a-InGaZnO₄ cooled at a rate of 3 × 10¹² K/s, O atom (bonded to 1 Ga and 3 Zn; 3.09 Å from the defect) at an O vacancy holding one H (charge +1; as H on metal; the missing O was bonded to 2 In, 1 Ga and 1 Zn; nearest metals Ga at 1.6 Å, Zn at 2.0 Å, In at 2.2 Å, In at 2.6 Å and Zn at 3.3 Å)
functional: LAK on r2SCAN geometries
remark: such values missed their lab check; a learned potential made the glass
¹⁷O quadrupolar coupling constant C_Q: 2.52 MHz